Simulation summary

Al₂Ca₅Si₃O₁₄ (C2/c, #15) / r2SCAN shifted to the HSE06 gap / refractive index at 589 nm (along b) 1.78 / refractive index at 589 nm (perpendicular to the bc plane) 1.78 / refractive index at 589 nm (along c) 1.80
TiV3Sb2(PO4)6 (P1) / r2SCAN+U shifted to the HSE06 gap / refractive index at 589 nm (at 38° from a) 1.56 / refractive index at 589 nm (at 57° from a) 1.73 / refractive index at 589 nm (at 25° from c) 1.80
Al₂YbAs₂O₇ (R32, #155) / r2SCAN shifted to the HSE06 gap / refractive index at 589 nm (across c) 2.13 / refractive index at 589 nm (along c) 2.23
Pu₂Cl₃F₂ (C2/m, #12) / r2SCAN shifted to the HSE06 gap / refractive index at 589 nm (at 36° from c) 1.66 / refractive index at 589 nm (at 31° from a) 1.98 / refractive index at 589 nm (at 40° from b) 2.07
Sr2CoO4 (Cmce) / r2SCAN+U shifted to the HSE06 gap / refractive index at 589 nm (along a) 2.91 / refractive index at 589 nm (along b) 4.83 / refractive index at 589 nm (along c) 4.45
VAgLi₂S₄ (P4̄2m, #111) / r2SCAN+rVV10 shifted to the HSE06 gap / refractive index at 589 nm (across c) 2.29 / refractive index at 589 nm (along c) 2.42
C₁₀H₈CdCl₂N₂ (Pban, #50) / r2SCAN+rVV10 shifted to the HSE06 gap / refractive index at 589 nm (along a) 2.01 / refractive index at 589 nm (along b) 1.91 / refractive index at 589 nm (along c) 1.64
Rb3Ag3MgCl8 (R-3m) / r2SCAN+rVV10 shifted to the HSE06 gap / refractive index at 589 nm (across c) 1.74 / refractive index at 589 nm (along c) 1.72